Within DFT-r2SCAN, vacancy-assisted Cu migration in molybdenum nitride Mo<sub>2</sub>N in I4<sub>1</sub>/amd (occupying the Mo lattice site, associated with a missing Mo atom) (remark: this method missed its lab check; the host's order may not be its lowest; the perfect host can distort, which makes this less sure; may not be converged with the cell's size) is found to have an extrinsic diffusion activation energy (fixed vacancy concentration) of 2.90 eV. Si diffusion along the Σ9 (221)[1-10] STGB in fcc Cu was studied in RPBE (remark: the same calculation in r2SCAN missed its lab check), where its energy difference between substitutional Si and the most stable state of Si there equals 0.00 eV, its excess energy of the Si_Cu–V_Cu defect complex over the most favorable Si state there equals 0.43 eV and its energy of the Si interstitial/interstitialcy relative to the lowest-energy Si configuration there equals 0.57 eV. A Zn atom (neighbours O at 1.97, 1.98 and 2.06 Å; H at 1.65 Å; nearest metal Ga at 2.93 Å; 1.65 Å from the defect) at interstitial H (charge -1; as H on metal; nearest metals Zn at 1.7 Å, Zn at 1.9 Å, Ga at 2.4 Å, Ga at 3.2 Å and Zn at 3.3 Å) in amorphous Ga-Zn-O with Ga:Zn = 1:1 was studied in DFT-r2SCAN (remark: such values missed their lab check; a learned potential made the glass; usually not the lowest form at this charge), where its C_Q(⁶⁷Zn) equals 25.6 MHz and its η<sub>Q</sub> equals 0.28. Within scalar-relativistic r2SCAN, an isolated pair of neutral Ru and Au atoms (lowest electronic state found, spin-unrestricted) is found to have a ⟨S²⟩ value at R = 0.4 Å of 8.76, a ⟨S²⟩ value at R = 0.45 Å of 4.25, a ⟨S²⟩ value at R = 0.5 Å of 0.75, a ⟨S²⟩ value at R = 0.6 Å of 0.76, a ⟨S²⟩ value at R = 0.7 Å of 3.76 and a ⟨S²⟩ value at R = 0.8 Å of 3.76.